formula  space group  case  method  remark  result
alpha-gadolinium sesquisulfide  -  (001)-oriented surface, 15.1-Å-thick slab  HSE  -  electron affinity 3.3 eV
Ag6Au5Ga  -  (001) film, ~12 Å thick ({110} of the parent tetragonal lattice), outermost Ag replaced by Cd  WC  -  work function 4.0 eV
Ir2Nb3Ta4W  Amm2, no. 38  -  HSE  -  density of states within about 0.4 eV of the Fermi level 0.467 states/eV per atom; energy of mixing from Ta2W2Ir and Ta2Nb2Ir in the I4/mmm structure -23.31 meV/atom
AuBiCuIn  P3m1, no. 156  neutral missing In atom (v(In)), 36-site supercell, all Δμ = 0 relative to the elemental phases  HSE  doubtful: it includes the strain energy of another functional's geometry  formation energy 1.4 eV
AsHfSbZr  P-3m1, no. 164  (11-20)-oriented surface, 7.7-Å-thick slab  HSE  -  work function 4.1 eV
SrRuGa  -  (101) film, about 8 Å thick (on the ordered crystal's own axes)  r²SCAN  -  work function 3.7 eV
Ge2K2O7Sr2  P-3, no. 147  -  MACE-MPA-0 (machine-learned potential)  -  highest zone-centre vibration of the computed cell 785.9 cm⁻¹
BaIr2In5  Immm  (100) surface, 10.9 Å film  LDA  -  density of states within about 0.2 eV of the Fermi level 0.539 states/eV per atom